Computed values

ωB97M-V/SMD//B3LYP-D4 with no outer waters predicts that aqueous [CeO(C2H5NO2)(H2O)5]²⁺ (pentagonal bipyramidal, singlet, ligand bound by 1 carboxyl O, protonated at amine N; ligand, in any protonation state: glycinate) has a Ce–O(carboxyl) Wiberg bond index of 0.44, a Ce–oxo bond order (Wiberg) of 2.27, a lowest Wiberg index between cerium and an aqua ligand of 0.30 and a max. WBI(Ce–OH2) of 0.33.